Computed values

formula  symmetry  case  theory  remark  hole effective mass m$_h$* harmonically averaged over directions [mₑ]
monoclinic ordered W$_{0.5}$Mo$_{0.5}$S$_{1.5}$Se$_{0.5}$  Cm  ultrathin sheet, thickness 1 layer  DFT (PBE)  doubtful  0.497
rhombohedral ordered LaAl$_{0.75}$Ga$_{0.25}$O$_3$  R$\bar{3}$  -  PBE+D3(BJ)  doubtful  1.661